[r²SCAN+rVV10] bare wurtzite ZnO(10-10), ligand transfer O* + CCl4 → O-CCl3* + Cl*, which hands Cl to a top Zn atom (originally bonded to 3 O), 1.34 nm² cell: Bader charge of the reacting Zn atom at the transition state = 1.27 e, Bader charge of the reacting O atom at the transition state = -1.25 e, Bader charge of the reacting C atom at the transition state = 0.48 e, Bader charge of the reacting Cl atom at the transition state = -0.58 e
[r²SCAN+rVV10] bare surface of amorphous InGaZnO4, reaction H2 → H* + H* (dissociative adsorption), 1.16 nm² cell (remark: one patch of a glass that a learned potential made; charges from the smooth valence density): Bader charge of the reacting Zn atom at the transition state = 1.23 e, Bader charge of the reacting O atom at the transition state = -1.17 e